Computed values

crystal  symmetry  case  method  surface energy [J m⁻²]
tetragonal Ag<sub>5</sub>Pd<sub>4</sub>(001)  I4/mmm  slab thickness = 7.9 Å  GGA-PBEsol  1.49